DFT results

PBEsol gives Ag5PS4Cl2 (Amm2) an energy of formation of -0.29 eV per atom.